[r²SCAN] amorphous InGaZnO4 (cooled at 270 K/ps), H atom (neighbours Ga at 1.68 Å (which has 4 O), Zn at 1.97 Å (3 O); nearest O at 2.50 and 2.67 Å) at an O vacancy holding one H (charge -1; as H on metal; the missing O was bonded to 1 In, 1 Ga and 2 Zn; nearest metals Ga at 1.9 Å, In at 2.2 Å, Zn at 2.2 Å, Zn at 2.7 Å and Zn at 3.6 Å) (remark: such values missed their lab check, which had only other elements; a learned potential made the glass; it may ionize in a larger cell; metals trap two of the electrons, and in HSE06 such forms are almost never as stable as charge +1): nuclear quadrupole coupling constant C_Q of ²H = 0.050 MHz, asymmetry ηQ of the quadrupole coupling tensor = 0.13